Simulation summary

According to GGA-PBEsol, triclinic Cd2SiGeP3Sb (P1) has a formation energy from the elements of -0.07 eV per atom.

According to HSE, La4Y2Ge3Se3 (C2/m) (remark: doubtful: it includes the strain energy of another functional's geometry) has a formation energy from the elements of -1.61 eV per atom.

According to r2SCAN+rVV10, C4F6 (R-3m) (remark: doubtful: it includes the strain energy of another functional's geometry) has a formation energy from the elements of -1.14 eV per atom.

At the r²SCAN level, B20 chromium monogermanide (remark: doubtful) shows a formation energy from the elements of 0.10 eV per atom.